First-principles data

At the ωB97X-D3(BJ) level, gaseous WMe4 (name: tetramethyltungsten) shows a W partial atomic charge (Hirshfeld) of 0.55 e, a Hirshfeld charge per methyl ligand of -0.14 e, an integrated spin density on the W atom (Hirshfeld partitioning) of 1.67 and an unpaired spin population on each methyl ligand from Hirshfeld analysis of 0.08.
At the PBE0-D3(BJ)//ωB97X-D3(BJ) level, the appearance of Ga⁺ from gas-phase GaF under electron impact (co-products: F + 2 e⁻) (remark: not checked against measurements) shows an Eth (thermochemical, 0 K) of 11.87 eV.
According to harmonic transition-state theory on rev-vdW-DF2, the transfer of the cyclo[CCHCHCHCHCH] ligand from adsorbed Ti(cyclo[CCHCHCHCHCH])(C6H6) to the N/Ti-terminated TiN(100) surface to leave adsorbed Ti(C6H6) (remark: this method missed its lab check on barriers) has a log10 of the forward rate constant in s⁻¹ at 200 °C of -1.4, a log10 of the forward rate constant in s⁻¹ at 300 °C of 1.1, a log10 of the forward rate constant in s⁻¹ at 400 °C of 2.9 and a log10 of the reverse rate constant in s⁻¹ at 300 °C, per site at unit coverages of 11.3.
According to r²SCAN+rVV10, free-standing SnO2 in the rutile structure (P42/mnm, (100) slab, thickness = 6 cation layers) (+2% equibiaxial strain, adsorbate-free) (remark: not checked against measurements; the k-mesh can miss a band edge) has an E_vac − E_VBM averaged over both surfaces of 8.32 eV, an electron affinity E_vac − EC (avg. of both sides) of 6.46 eV and a computed E_gap (counting any surface states) of 1.85 eV.